Simulation summary

formula  case  functional  remark  result
polar orthorhombic (Pca21) ZrO2 with Y on 12.5% of the cation sites and compensating vacancies on 3.12% of the O sites, with the dopants filling adjacent cation planes in turn, normal to the polar phase's c axis  stress-free, Zr28Y4O62 cell, single domain, axis 1 the long one and 3 along the polarization as counted from fluorite  HSE06  not checked against measurements; the polar phase is strongly distorted; functionals disagree widely  e33 0.42 C/m2
amorphous InGaZnO4 cooled from the melt at 270 K/ps  O atom (bonded to 2 In and 1 Ga; 2.73 Å from the defect) at an O vacancy holding two H (charge 0; as two H on metals; the missing O was bonded to 2 In and 2 Ga; nearest metals Ga at 1.8 Å, In at 2.1 Å, Ga at 2.4 Å, In at 2.5 Å and In at 3.6 Å)  r²SCAN  such values missed their lab check; a learned potential made the glass  C_Q (e²qQ/h) of ¹⁷O 4.66 MHz; asymmetry parameter of the nuclear quadrupole interaction 0.65